First-principles data

Within r²SCAN+rVV10, a hexagonal Pr (0001)/monoclinic NbSb₂ (101̄) stack is found to have a work of separation of 2.42 J/m², a shortest distance across of 3.07 Å and a contact potential of -1.48 eV.

a tetragonal AgGaTe₂ (110)/orthorhombic Zn₂SnO₄ (010) [spinel (110)] stack was studied in r²SCAN+rVV10, where its work of separation equals 1.21 J/m², its shortest distance across equals 1.86 Å and its interface dipole equals 0.245 eV.

Within r²SCAN+rVV10, a cubic Co₂MnSi (110)/cubic Ba₂MgWO₆ (110) stack (remark: this method failed a lab check: work of separation) is found to have a work of separation of 1.20 J/m².

Within r²SCAN+rVV10, a tetragonal MoB (001)/hexagonal Cr₂AlC (0001) stack is found to have a work of separation of 5.73 J/m², a shortest distance across of 2.02 Å and a contact potential of -0.0576 eV.

a cubic SrN₂O₆ (110)/tetragonal CuInS₂ (110) stack was studied in r²SCAN+rVV10, where its work of separation equals 0.382 J/m², its shortest distance across equals 2.32 Å and its interface dipole equals -0.564 eV.

Within r²SCAN+rVV10, P-3m1 CaO2H2(0001) on P63/mmc MoTe2(0001), fit 2 is found to have a work of separation of 0.246 J/m², a shortest distance across of 2.61 Å and an interface dipole of -0.193 eV.

an orthorhombic ZrPtGe (101)/tetragonal Ba₃SiO₅ (112) stack was studied in r²SCAN+rVV10 (remark: this method failed a lab check: work of separation), where its work of separation equals 1.15 J/m².

Pm-3m NdZn(110) on P-3m1 Ag2F(01-11) was studied in r²SCAN+rVV10, where its work of separation equals 3.69 J/m², its shortest distance across equals 2.07 Å and its contact potential equals -1.38 eV.

Within r²SCAN+rVV10, Pnma Ni2Si(100) on P63/mmc Ti2AlN(0001) is found to have a work of separation of 4.84 J/m², a shortest distance across of 2.28 Å and a contact potential of -0.311 eV.

a cubic SrMg (100)/rhombohedral LaCuO₂ (011̄2) stack was studied in r²SCAN+rVV10 (remark: this method failed a lab check: work of separation), where its work of separation equals 0.946 J/m².

Within r²SCAN+rVV10, Cmcm Hf3AlN(021) on Fm-3m NaBr(100) (remark: this method failed a lab check: work of separation) is found to have a work of separation of 0.508 J/m².

a cubic ZnS (110)/orthorhombic Ca₂GeO₄ (010) stack was studied in r²SCAN+rVV10, where its work of separation equals 1.14 J/m², its shortest distance across equals 1.97 Å and its interface dipole equals 1.85 eV.

P-3m1 CaMg2Bi2(0001) on Fd-3m Ge(100), fit 2 was studied in r²SCAN+rVV10, where its work of separation equals 1.00 J/m², its shortest distance across equals 2.61 Å and its interface dipole equals -1.14 eV.

a hexagonal MgMoN₂ (101̄0)/tetragonal ZnSiAs₂ (100) stack was studied in r²SCAN+rVV10, where its work of separation equals 1.19 J/m², its shortest distance across equals 2.59 Å and its interface dipole equals -0.447 eV.

Within r²SCAN+rVV10, Fm-3m CsF(100) on Pm-3m BaSnO3(110), fit 4 is found to have a work of separation of 0.439 J/m², a shortest distance across of 2.54 Å and an interface dipole of -1.70 eV.

a tetragonal WSi₂ (001)/cubic Bi₂Ru₂O₇ (100) stack was studied in r²SCAN+rVV10, where its work of separation equals 2.18 J/m² and its shortest distance across equals 1.64 Å.

Within r²SCAN+rVV10, a rhombohedral KNdS₂ (101̄4)/cubic CuBr (110) stack is found to have a work of separation of 0.657 J/m², a shortest distance across of 2.16 Å and an interface dipole of -1.39 eV.

P-6c2 BaTiSi3O9(0001) on P63/mmc GaSe(0001) was studied in r²SCAN+rVV10, where its work of separation equals 0.263 J/m², its shortest distance across equals 3.02 Å and its interface dipole equals -0.0698 eV.

I4/mcm W5Si3(101) on Pm-3m HoTl(111) was studied in r²SCAN+rVV10, where its work of separation equals 3.25 J/m², its shortest distance across equals 2.67 Å and its contact potential equals 1.77 eV.

Within r²SCAN+rVV10, C2/m NbSb2(001) on R-3c Ga2O3(01-12) (remark: this method failed a lab check: work of separation) is found to have a work of separation of 2.31 J/m².

Within r²SCAN+rVV10, a cubic ZrIr₃ (110)/orthorhombic NaMgF₃ (001) stack (remark: this method failed a lab check: work of separation) is found to have a work of separation of 1.32 J/m².

Within r²SCAN+rVV10, I41/amd Sn(100) on Pm-3m CoGa(110) is found to have a work of separation of 1.74 J/m², a shortest distance across of 2.63 Å and a contact potential of -0.882 eV.

C2/c Y2GeO5(110) on P42/mnm SnO2(100), fit 2 was studied in r²SCAN+rVV10, where its work of separation equals 1.63 J/m², its shortest distance across equals 1.85 Å and its interface dipole equals -0.783 eV.

Within r²SCAN+rVV10, a hexagonal Ti₂GaN (0001)/cubic Cu (100) stack, coincidence cell 2 is found to have a work of separation of 4.45 J/m², a shortest distance across of 2.51 Å and a contact potential of 0.268 eV.